| Formula | Space group | Case | Theory | Result |
|---|---|---|---|---|
| bromellite (BeO) | - | Er_{Be} | DD-RSH-CAM | minimum Er–O interatomic distance in charge state +1 2.03 Å; Er displacement from the ideal lattice site, charge state +1 0.05 Å; minimum Er–O interatomic distance in charge state 0 2.06 Å; Er displacement from the ideal lattice site, charge state 0 0.16 Å; minimum Er–O interatomic distance in charge state -1 2.04 Å; Er displacement from the ideal lattice site, charge state -1 0.30 Å |
| cubic Sc2O3 | Ia-3 | Er_{Sc}, Wyckoff 24d, CN = 6 (O), d_avg = 2.12 Å | HSE06 hybrid DFT | minimum Er–O interatomic distance in charge state 0 2.18 Å; Er displacement from the ideal lattice site, charge state 0 0.03 Å |
| B-Nb2O5 | - | Er_{Nb} | r2SCAN meta-GGA | minimum Er–O interatomic distance in charge state 0 2.12 Å; Er displacement from the ideal lattice site, charge state 0 0.06 Å; minimum Er–O interatomic distance in charge state -2 2.09 Å; Er displacement from the ideal lattice site, charge state -2 0.07 Å |